Compound & Space group & Method & Bulk modulus [GPa] \\
\hline
CrSnO2 & P6_3/mmc, hexagonal & r²SCAN+U & 149 \\
CaGeSi & R-3m, rhombohedral & r2SCAN meta-GGA & 62 \\
Sc2RhIn & P4/mmm, tetragonal & r2SCAN meta-GGA & 94 \\
LaNiCuGaSn & P4/nmm & r2SCAN meta-GGA & 97 \\